Simulation summary

Q: What does PBEsol+DMFT give for tetragonal Mn3PtP (P-4m2)?
A: The largest persistent d-electron local moment in the paramagnet is 3.323 μB and the largest instantaneous d-shell moment m_inst is 3.535 μB.

Task: estimate the PBEsol+DMFT result for hexagonal YRh3Ga2 (P6/mmm).
Answer: largest persistent d-electron local moment in the paramagnet 0.047 μB, largest instantaneous d-shell moment m_inst 1.182 μB and ratio of the quasiparticle effective mass to the band mass 1.086

Q: What does PBEsol+DMFT give for 1T-vanadium ditelluride (P-3m1) (-1.5% biaxial strain in the (0001) plane)?
A: The largest persistent d-electron local moment in the paramagnet is 0.996 μB, the largest instantaneous d-shell moment m_inst is 2.133 μB and the ratio of the quasiparticle effective mass to the band mass is 1.962.

Q: What does PBEsol+DMFT give for trigonal PtPdTe4 (P-3m1)?
A: The largest persistent d-electron local moment in the paramagnet is 0.044 μB, the largest instantaneous d-shell moment m_inst is 0.824 μB and the ratio of the quasiparticle effective mass to the band mass is 1.012.

Q: What does PBEsol+DMFT give for Ti8Mo2NiPt (I4/mmm) (-0.75% biaxial strain in the (100) plane)?
A: The largest persistent d-electron local moment in the paramagnet is 0.172 μB, the largest instantaneous d-shell moment m_inst is 1.754 μB and the ratio of the quasiparticle effective mass to the band mass is 1.182.

Task: estimate the PBEsol+DMFT result for orthorhombic HfTiMo6 (Cmmm).
Answer: largest persistent d-electron local moment in the paramagnet 0.079 μB, largest instantaneous d-shell moment m_inst 1.757 μB and ratio of the quasiparticle effective mass to the band mass 1.099

Q: What does PBEsol+DMFT give for CoNi2 (I4/mmm)?
A: The largest persistent d-electron local moment in the paramagnet is 1.100 μB, the largest instantaneous d-shell moment m_inst is 1.693 μB and the ratio of the quasiparticle effective mass to the band mass is 2.480.

Q: What does PBEsol+DMFT give for cubic MgScIrNi (F-43m)?
A: The largest persistent d-electron local moment in the paramagnet is 0.071 μB, the largest instantaneous d-shell moment m_inst is 0.962 μB and the ratio of the quasiparticle effective mass to the band mass is 1.194.

Task: estimate the PBEsol+DMFT result for Cr3PtN (Pm-3m) (remark: not the ground state).
Answer: largest persistent d-electron local moment in the paramagnet 0.903 μB, largest instantaneous d-shell moment m_inst 2.244 μB and ratio of the quasiparticle effective mass to the band mass 1.945

Task: estimate the PBEsol+DMFT result for corundum V2O3 (R-3c) (+2% biaxial strain in the (11-20) plane, other dimensions held).
Answer: largest persistent d-electron local moment in the paramagnet 1.187 μB, largest instantaneous d-shell moment m_inst 1.923 μB and ratio of the quasiparticle effective mass to the band mass 3.279

Task: estimate the PBEsol+DMFT result for tetragonal Mn4HgSeTe4 (I-4) (remark: not the ground state).
Answer: largest persistent d-electron local moment in the paramagnet 4.822 μB and largest instantaneous d-shell moment m_inst 4.841 μB

Q: What does PBEsol+DMFT give for IrRhCdAl (F-43m)?
A: The largest persistent d-electron local moment in the paramagnet is 0.043 μB, the largest instantaneous d-shell moment m_inst is 1.114 μB and the ratio of the quasiparticle effective mass to the band mass is 1.060.

Task: estimate the PBEsol+DMFT result for cubic LiYPdSi (F-43m).
Answer: largest persistent d-electron local moment in the paramagnet 0.025 μB and largest instantaneous d-shell moment m_inst 0.779 μB

Q: What does PBEsol+DMFT give for MoIr2Ga (P4/mmm)?
A: The largest persistent d-electron local moment in the paramagnet is 0.103 μB, the largest instantaneous d-shell moment m_inst is 1.760 μB and the ratio of the quasiparticle effective mass to the band mass is 1.071.

Task: estimate the PBEsol+DMFT result for RuPt2AgAl2 (P-4m2).
Answer: largest persistent d-electron local moment in the paramagnet 0.562 μB, largest instantaneous d-shell moment m_inst 1.699 μB and ratio of the quasiparticle effective mass to the band mass 1.380

Task: estimate the PBEsol+DMFT result for rhombohedral Ba2LaRuO6 (R-3) (+2% uniaxial strain along [0001]) (remark: not the ground state).
Answer: largest persistent d-electron local moment in the paramagnet 2.384 μB and largest instantaneous d-shell moment m_inst 2.699 μB

Task: estimate the PBEsol+DMFT result for tetragonal HfTiN2S (I4mm).
Answer: largest persistent d-electron local moment in the paramagnet 0.000 μB and largest instantaneous d-shell moment m_inst 1.329 μB

Q: What does PBEsol+DMFT give for cubic Ti3MgC (Pm-3m)?
A: The largest persistent d-electron local moment in the paramagnet is 0.119 μB, the largest instantaneous d-shell moment m_inst is 1.643 μB and the ratio of the quasiparticle effective mass to the band mass is 1.203.

Task: estimate the PBEsol+DMFT result for orthorhombic CaCo2SiGe (Fmm2).
Answer: largest persistent d-electron local moment in the paramagnet 0.096 μB, largest instantaneous d-shell moment m_inst 1.368 μB and ratio of the quasiparticle effective mass to the band mass 1.246

Task: estimate the PBEsol+DMFT result for tetragonal CoNiZn2 (I4/mmm).
Answer: largest persistent d-electron local moment in the paramagnet 0.293 μB, largest instantaneous d-shell moment m_inst 1.352 μB and ratio of the quasiparticle effective mass to the band mass 1.661

Q: What does PBEsol+DMFT give for tetragonal TiIrRuGe (I-4m2)?
A: The largest persistent d-electron local moment in the paramagnet is 0.070 μB, the largest instantaneous d-shell moment m_inst is 1.504 μB and the ratio of the quasiparticle effective mass to the band mass is 1.103.

Task: estimate the PBEsol+DMFT result for MgMn2O3 (Immm) (remark: not the ground state).
Answer: largest persistent d-electron local moment in the paramagnet 4.842 μB and largest instantaneous d-shell moment m_inst 4.858 μB

Q: What does PBEsol+DMFT give for monoclinic NiCu3 (C2/m)?
A: The largest persistent d-electron local moment in the paramagnet is 0.178 μB, the largest instantaneous d-shell moment m_inst is 0.993 μB and the ratio of the quasiparticle effective mass to the band mass is 1.601.

Q: What does PBEsol+DMFT give for rhombohedral MnCo3 (R-3m)?
A: The largest persistent d-electron local moment in the paramagnet is 2.975 μB and the largest instantaneous d-shell moment m_inst is 3.310 μB.